Computed values

Crystal & Case & Method & Remark & Result \\
\hline
amorphous gallium-zinc oxide (1:2 Ga:Zn) & O atom (neighbours Ga at 1.85 Å (which has 4 O), Ga at 1.91 Å (3 O), Zn at 1.94 Å (4 O); 3.21 Å from the defect) at an O vacancy (charge 0; the missing O was bonded to 3 Ga; nearest metals Ga at 1.4 Å, Ga at 1.7 Å, Ga at 2.4 Å, Zn at 3.4 Å and Zn at 3.7 Å) & LAK on r2SCAN geometries & such values missed their lab check; a learned potential made the glass; includes a lasting rearrangement of the glass & ¹⁷O quadrupole coupling constant (C_Q) 5.31 MHz; EFG asymmetry parameter η 0.62 \\
amorphous indium-zinc oxide (2:1 In:Zn) & O atom (bonded to 2 In and 1 Zn at 2.02 to 2.29 Å), pristine, quenched model 8 & LAK on r2SCAN geometries & such values missed their lab check; a learned potential made the glass & ¹⁷O quadrupole coupling constant (C_Q) 4.21 MHz \\
amorphous gallium-zinc oxide (5:1 Ga:Zn) & O atom (neighbours Ga at 1.86 Å (which has 4 O), Ga at 1.89 Å (4 O), Zn at 1.99 Å (4 O); 2.47 Å from the defect) at an O vacancy (charge +2; the missing O was bonded to 2 Ga and 1 Zn; nearest metals Zn at 2.1 Å, Ga at 2.4 Å, Ga at 2.6 Å, Ga at 2.9 Å and Ga at 3.2 Å) & LAK on r2SCAN geometries & such values missed their lab check; a learned potential made the glass & ¹⁷O quadrupole coupling constant (C_Q) 4.98 MHz; EFG asymmetry parameter η 0.48 \\
amorphous indium-zinc oxide (5:1 In:Zn) & O atom (bonded to 3 In at 2.04 to 2.09 Å), pristine, quenched model 5 & r2SCAN with semicore states & such values missed their lab check; a learned potential made the glass & ¹⁷O quadrupole coupling constant (C_Q) 5.15 MHz \\
amorphous indium gallium zinc oxide with an atomic ratio of In:Ga:Zn = 1:4:1 & O atom (bonded to 2 Ga and 1 Zn; 3.24 Å from the defect) at an O vacancy holding one H (charge -1; as H on metal; the missing O was bonded to 3 Ga; nearest metals Ga at 1.6 Å, Ga at 1.7 Å, Ga at 2.1 Å, Ga at 3.4 Å and Ga at 3.5 Å) & DFT-r2SCAN & such values missed their lab check; a learned potential made the glass; metals trap two of the electrons, and in HSE06 such forms are almost never as stable as charge +1; the sign means little, as η is near 1 & ¹⁷O quadrupole coupling constant (C_Q) 5.30 MHz; EFG asymmetry parameter η 0.95 \\
amorphous indium-gallium oxide (1:2 In:Ga) & O atom (bonded to 2 In and 2 Ga; 2.41 Å from the defect) at an O vacancy (charge +2; the missing O was bonded to 1 In and 2 Ga; nearest metals Ga at 1.8 Å, In at 2.1 Å, Ga at 2.6 Å, Ga at 3.2 Å and In at 3.3 Å) & DFT-r2SCAN & such values missed their lab check; a learned potential made the glass; includes a lasting rearrangement of the glass & ¹⁷O quadrupole coupling constant (C_Q) 2.40 MHz; EFG asymmetry parameter η 0.73 \\
amorphous indium-gallium oxide (2:1 In:Ga) & O atom (bonded to 3 In and 1 Ga; to 2 In and 1 Ga without the defect; 3.31 Å from the defect) at an O vacancy holding one H (charge -1; as H on metal; the missing O was bonded to 2 In and 1 Ga; nearest metals In at 1.9 Å, In at 2.0 Å, Ga at 2.8 Å, In at 3.4 Å and In at 3.4 Å) & LAK on r2SCAN geometries & such values missed their lab check; a learned potential made the glass; it may ionize in a larger cell; metals trap two of the electrons, and in HSE06 such forms are almost never as stable as charge +1; includes a lasting rearrangement of the glass & ¹⁷O quadrupole coupling constant (C_Q) -4.23 MHz \\
amorphous indium gallium zinc oxide with an atomic ratio of In:Ga:Zn = 2:1:2 & O atom (bonded to 2 In, 1 Ga and 1 Zn; 3.69 Å from the defect) at interstitial H (charge -1; as a hydroxyl; nearest metals Zn at 2.6 Å, In at 2.6 Å, In at 2.9 Å, In at 2.9 Å and In at 3.0 Å) & HSE06 on r2SCAN geometries & such values missed their lab check; a learned potential made the glass; it may ionize in a larger cell; metals trap two of the electrons, and in HSE06 such forms are almost never as stable as charge +1 & ¹⁷O quadrupole coupling constant (C_Q) 1.17 MHz \\
amorphous indium gallium zinc oxide with an atomic ratio of In:Ga:Zn = 2:1:3 & O atom (bonded to 1 In and 2 Zn at 1.94 to 2.06 Å), pristine, quenched model 4 & LAK on r2SCAN geometries & such values missed their lab check; a learned potential made the glass & ¹⁷O quadrupole coupling constant (C_Q) -3.24 MHz \\
amorphous gallium-zinc oxide (2:1 Ga:Zn) & O atom (bonded to 2 Ga and 1 Zn; 3.77 Å from the defect) at an O vacancy (charge 0; the missing O was bonded to 2 Ga and 1 Zn; nearest metals Ga at 1.5 Å, Ga at 1.6 Å, Zn at 2.4 Å, Zn at 3.1 Å and Ga at 3.2 Å) & LAK on r2SCAN geometries & such values missed their lab check; a learned potential made the glass & ¹⁷O quadrupole coupling constant (C_Q) 5.06 MHz \\
amorphous In-Ga-Zn oxide (In:Ga:Zn = 2:3:1) & O atom (bonded to 2 In and 1 Ga; 2.61 Å from the defect) at an O vacancy holding one H (charge -1; as H on metal; the missing O was bonded to 2 In and 2 Ga; nearest metals In at 1.6 Å, In at 2.1 Å, Ga at 2.2 Å, Ga at 2.3 Å and Zn at 3.4 Å) & LAK on r2SCAN geometries & such values missed their lab check; a learned potential made the glass; metals trap two of the electrons, and in HSE06 such forms are almost never as stable as charge +1 & ¹⁷O quadrupole coupling constant (C_Q) 4.01 MHz \\
amorphous indium-gallium oxide (1:5 In:Ga) & O atom (bonded to 3 Ga; 3.29 Å from the defect) at interstitial H (charge -1; as H on metal; nearest metals Ga at 1.5 Å, In at 2.5 Å, Ga at 2.8 Å, Ga at 2.9 Å and Ga at 3.2 Å) & DFT-r2SCAN & such values missed their lab check; a learned potential made the glass; usually not the lowest form at this charge & ¹⁷O quadrupole coupling constant (C_Q) 4.49 MHz; EFG asymmetry parameter η 0.14 \\